Simulation summary

rearranged form of amorphous InGaZnO4 with OH, then modified (OH replaced by Cl: 3.4 per nm²), recoil ejection of Zn from the surface, kick along the outward normal to the Zn atom, which has 3 Zn-O and 1 Zn-Cl bonds to the surface and lies 1.79 Å below the highest atom, 1.16 nm² cell at 0 K, one trajectory after a recoil of 14.59 eV, the departing fragment being the kicked atoms with any ligands that hung on them, less any that have broken away / r²SCAN molecular dynamics (remark: a learned potential made the glass) / fragment rise at 192.41 fs 6.52 Å
MoS2 monolayer after addition of O at an areal density of 8.6 per square nanometre, recoil ejection of SO from the surface, outward-normal kick to SO (2× S-O surface bonds, S at −3.25 Å relative to the highest atom), 1.40 nm² cell area, 0 K, one trajectory, 3.075 eV recoil, fragment comprising the kicked atoms and ligands that remained bound to them, less any that dissociated / r²SCAN molecular dynamics (remark: may be off, as the trajectory didn't conserve energy well) / fragment rise at 15.52 fs 0.52 Å / fragment rise at 33.97 fs 1.06 Å / fragment rise at 53.7 fs 1.57 Å / fragment rise at 74.37 fs 2.07 Å / fragment rise at 95.37 fs 2.56 Å / fragment rise at 119.37 fs 3.04 Å
rearranged form of bare monoclinic HfO2(001), then modified (added HCl: 0.9 per nm²), recoil ejection of HfCl from the surface, kick along the outward normal to the group HfCl as a whole with ligands that it shared with its neighbours, which has 5 Hf-O and 1 Cl-Hf bonds to the surface and whose Hf lies 1.97 Å below the highest atom, 1.06 nm² cell at 0 K, one trajectory after a recoil of 18.75 eV, the departing fragment being the kicked atoms with any ligands that hung on them, less any that have broken away / r²SCAN molecular dynamics / fragment rise at 13.3 fs 0.54 Å / fragment rise at 26.8 fs 1.05 Å / fragment rise at 40.3 fs 1.52 Å / fragment rise at 55.3 fs 2.01 Å / fragment rise at 71.8 fs 2.52 Å / fragment rise at 91.3 fs 3.04 Å